DFT results

DFT (PBEsol) gives the Mn-Fe-Ni compound MnFeNi [P3m1, No. 156] a mean density of states in a window of roughly ±0.2 eV centred on EF of 1.284 states/eV per atom and a Fermi velocity averaged over the Fermi surface of 2.791 10⁵ m/s.

LDA (VWN) gives δ′-dititanium nitride [I4₁/amd, No. 141] a density of states at the Fermi level of 0.407 states/eV per atom.

DFT (PBEsol) predicts that GeSi4C5 [I-4] (-1% uniaxial strain along [110]) has a theoretical Eg (direct) of 1.840 eV.

DFT (PBE) gives VW₄N₅ (vanadium tungsten nitride) [P6̄m2, No. 187] (-2.25% equibiaxial strain in (0001)) a cell volume per atom of 10 Å³/atom.

r2SCAN meta-GGA predicts that TaCr5N6 [P-6m2] has a mean density of states in a window of roughly ±0.4 eV centred on EF of 0.671 states/eV per atom.

PET-OMAD-S (machine-learned potential) gives Ag₅AsBr₂ [R3̄m, No. 166] (P = 1 GPa) a cell volume per atom of 22 Å³/atom.

DFT (PBE) gives MgZnGa4O8 [F-43m] (+2.4% biaxial strain in the (110) plane) a ρ_calc of 5.278 g/cm^3, a mean nearest-neighbor separation of 2.021 Å, a shortest center-to-vertex distance in the Mg coordination polyhedron of 2.007 Å, a longest Mg–neighbour distance in the first coordination sphere of 2.036 Å and an out-of-plane strain ε⊥ for the (110) orientation of -1.582 %.

DFT (PBEsol) predicts that lanthanum hexaboride (LaB₆) [Pm3̄m, No. 221] (P = 2 GPa) has a theoretical band gap Eg of 0.0 eV.

rVV10 predicts that germanium monosulfide (GeS) [Fm3̄m, No. 225] has a formation energy per atom of -0.4 eV per atom. As measured, GeS (orthorhombic, Pnma) has a formation enthalpy of -69 kJ/mol.

DFT (PBEsol) predicts that Sc3GaO6 [R3] (+3% biaxial strain in the (11-20) plane, other dimensions held) has a strain energy per atom of 23.19 meV per atom and a mean in-plane normal stress in the tension-positive convention of 10.89 GPa.

DFT (PBE) predicts that YScN₂ (yttrium scandium nitride) [P4/mmm, No. 123] has a cell volume per atom of 13 Å³/atom.

r2SCAN meta-GGA gives Ge3Si [R-3m] (+1.5% biaxial strain in the (0001) plane, other dimensions held) a strain energy per atom of 6.236 meV per atom and a mean in-plane normal stress in the tension-positive convention of 2.899 GPa.

DFT (PBEsol) predicts that β-germanium nitride (remark: doubtful) has a hole effective mass (harmonic mean over directions) of 6.217 mₑ.

DFT (PBEsol) gives yttrium niobate (YNbO₄) [P4̄m2, No. 115] (P = 6 GPa) (remark: doubtful) an electron band mass of 0.59 mₑ.

DFT-LDA gives HfNb₂CN₂ [I4mm, No. 107] (keeping the HfZr₂CN₂ lattice) a mean density of states in a window of roughly ±0.2 eV centred on EF of 0.345 states/eV per atom.

r2SCAN meta-GGA gives HfTiZr₂O₈ (hafnium titanium zirconium oxide) [P4̄2m, No. 111] (+3% strain along [001], no Poisson relaxation) (remark: doubtful) a hole effective mass (harmonic mean over directions) of 3.008 mₑ.